Calculated properties

According to r²SCAN, a neutral Ga vacancy (site 1 of 2) in In2GaP3 (R3) (24-atom cell) (remark: doubtful: the moment doesn't fit the electron count, so bands are partly filled on this k-mesh) has a theoretical largest energy gap near the Fermi level of 0.709 eV and a theoretical electronic gap between occupied and empty levels of 0.000 eV.